Simulation summary

| Compound | System | Method | Remark | r(W-O), bond formed, in the product geometry [angstrom] |
|---|---|---|---|---|
| amorphous InGaZnO4 with 6.9 OH/nm² | reaction O-H* + WF6 → O-WF5* + HF (first ligand exchange), 1.16 nm² cell | r²SCAN+rVV10 | one patch of a glass that a learned potential made; other bonds change too | 1.78 |